r²SCAN+rVV10 gives the reaction HCl(g) → HCl(surface, split or whole) on hydroxylated, reconstructed SrO-terminated (001) surface of tetragonal SrTiO$_{3}$, with OH bridging two Sr and lattice OH, after adsorbing 0.8 HCl per nm² (1.21 nm² supercell) (remark: not checked against measurements; a rebuilt layer, which a real surface needn't reach) a ΔE$_{r}$ averaged over coverage from 0 to this value of -2.13 eV.
DD-PBE0 on HSE06 geometries predicts that the Cd$_{\mathrm{Ga}}$–Cd$_{\mathrm{Ga}}$ center in cubic GaP (charge -1, spin 1/2, about C2v symmetry, nucleus: P with 2 Ga at 2.30 Å and 2 Cd at 2.52 Å, with the most spin) has a N↑ − N↓ in the atom's Voronoi cell of 0.287 electrons.
LC-ωPBE-D3(BJ)/SMD//B3LYP-D4 gives the aqueous NbO(OH)2-ONbO(OH)2 + HF2⁻ reaction (Nb–O cleavage, Nb2O5 cluster model) (3 extra explicit H2O, [etchant] = 1 M, incoming ligand coordinates to the metal first) (remark: this method missed its lab check; rough, as its top isn't a saddle; the metal has fewer neighbors than in many solids, so may react far more easily than its film; the metal may hold too few waters; ωB97M-V's barriers on metals are below measured ones; forms with a further bridge, which can be much lower, were left out) a Gibbs energy of activation at 25 °C taken as the largest increase from the reactants or any preceding minimum of 48.9 kJ mol⁻¹ and a log10 k (Eyring, per bond, k in s⁻¹, 25 °C, 1 M etchant) of 4.2.
r²SCAN on r²SCAN+rVV10 geometries gives an O atom (bonded to H and C, and to Ru of the surface; donating an H bond to O) of intact adsorbed 2,2,6,6-tetramethyl-3,5-heptanedione (enol) on uncovered (0001) face of ruthenium (at a coverage of 0.63/nm²) a ground-state QTAIM charge of O of -1.18 e, a final-state partial charge on O from Bader analysis, including the charge of the core hole of -0.77 e and a screening electrons gained by the adsorbate with the core hole (Bader count, which overstates charge transfer) of 0.68.
ωB97M-V//ωB97X-D3(BJ) gives the protonolysis reaction AlH(CH$_{3}$)$_{2}$(g) + CH$_{3}$CH$_{2}$OH(g) → Al(CH$_{3}$CH$_{2}$O)(CH$_{3}$)$_{2}$(g) + H$_{2}$(g) a quantum tunnelling correction factor at 100 °C from the Eckart model for the highest transition state of 1, a quantum tunnelling correction factor at 200 °C from the Eckart model for the highest transition state of 1, a quantum tunnelling correction factor at 300 °C from the Eckart model for the highest transition state of 1 and a quantum tunnelling correction factor at 400 °C from the Eckart model for the highest transition state of 1.
LAK on r²SCAN geometries gives an O atom (bonded to 4 Zn; to 1 In and 3 Zn without the defect; 3.32 Å from the defect) at an O vacancy with one H 3.9 Å away (charge -1; as H on metal; the missing O was bonded to 1 In and 3 Zn; the metals nearest to the vacant site are In at 1.7 Å, Zn at 1.8 Å, In at 2.4 Å, In at 2.5 Å and Zn at 3.2 Å) in a-InZnO (In:Zn = 1:2) (remark: such values missed their lab check; a learned potential made the glass; it may ionize in a larger cell; metals trap two of the electrons, and in HSE06 such forms are almost never as stable as charge +1; includes a lasting rearrangement of the glass) a C_Q (e²qQ/h) of ¹⁷O of -1.21 MHz.
HSE06 on r²SCAN geometries gives an W atom inserted into amorphous Si$_{4}$O$_{5}$N$_{2}$ (defect charge +2, E$_{F}$ at mid-gap, mean over cells (lowest-energy site in each)) (remark: not checked against measurements; a learned potential made the glass) a solution energy relative to a free tungsten atom of -1.94 eV.
rev-vdW-DF2 predicts that SiH$_{2}$Cl$_{2}$* → SiH$_{2}$Cl* + Cl* on NbSi$_{2}$(10-12), Si-terminated, 7.8 CH$_{3}$O nm⁻² precoverage (supercell area of 1.53 nm²) (remark: this method missed its lab check on clean surfaces' barriers; the surface itself rearranges; the layer rearranges into a higher form than its reference, and a lower one may exist; only an estimate, as no saddle converged; it binds differently on the clean surface; further bonds break past the saddle) has a transition-state destabilization relative to the clean surface, both energies referenced to the gas (positive = less stable) of 1.95 eV.
r²SCAN+rVV10 predicts that the reaction YI2* + F* + HI(g) → YI3* + HF(g) at a top Y atom (originally bonded to 3 O and 3 F) on fluorinated bixbyite Y$_{2}$O$_{3}$(111) with 3.1 F/nm² (1.94 nm² supercell) (remark: not checked against measurements; a state may be metastable) has a ΔE$_{uptake}$ of the ligand of 0.37 eV.
spin-polarized r²SCAN+rVV10 on geometries relaxed without spin predicts that a shorted capacitor of wurtzite Al0.86Sc0.14N (0001) between N-ended VN(111) electrodes (8 cation planes thick, ordered alloy with zigzag chains of the rarer cation, rock-salt VN strained to fit the film, abrupt single-domain model) (remark: the same calculation in HSE06 missed its lab check; an electrode reconstructed) has an electron Schottky barrier height with polarization pointing away from the interface of 2.76 eV, a Schottky barrier for electrons Φ$_{Bn}$ (P toward the contact) of 2.94 eV, a hole Schottky barrier height with polarization pointing away from the interface of 1.14 eV and a hole Schottky barrier height with polarization pointing toward the interface of 0.96 eV.
r²SCAN on r²SCAN+rVV10 geometries predicts that an N atom (in C4H13N2Si; bonded to 2 H and Si) of the adsorbed product of the step N-SiH2(NEt2)* + NH2 → N-SiH(NH2)(NEt2)* + H (earlier: SiH2(NEt2)2 binds at N-H and loses NEt2 as HNEt2) on β-Si$_{3}$N$_{4}$(0001) surface with 6.0 NH$_{2}$ and 6.0 NH groups per nm² (at a coverage of 0.67/nm²) (remark: the product may have lower forms) has a ground-state QTAIM charge of N of -1.63 e, a final-state partial charge on N from Bader analysis, including the charge of the core hole of -1.39 e and a screening electrons gained by the adsorbate with the core hole (Bader count, which overstates charge transfer) of 0.12.
r²SCAN+rVV10 predicts that the band of the Hf-O stretch of OH bonded to Hf (mixed with the torsion of OH bonded to Hf; 3 modes per cell) at the reacting site before the step O-H* + HfI4 → O-HfI3* + HI on hydroxylated m-HfO$_{2}$(-111) with 2.3 terminal and 2.3 bridging OH groups per nm² (1.3 nm² surface cell) (remark: such values missed their lab check in r2SCAN+rVV10; less sure, as it couples to atoms that were held) has an intensity-weighted band centre (harmonic) of 538 cm^-1 and an ω$_{harm}$ (D in place of H) of 495 cm^-1.